Computed values

formula; symmetry; system; theory; result
ordered Mg0.5Cd0.5Te; R3m, #160; -; DFT-PBEsol; computed smallest direct gap 1.298 eV
CoAgGa; P3m1, #156; FM; DFT-PBE; "density of states within about 0.4 eV of the Fermi level 0.852 states/eV per atom; spin polarisation near the Fermi level -51.37 %; largest spin moment on one atom 1.235 μB"
SnPb; Fm-3m; -; PET-OMat-S (machine-learned potential); volume 32 Å³/atom
brucite-type H2CoO2; -; -1.5% (0001) biaxial strain; HSEsol; largest spin moment on one atom 2.713 μB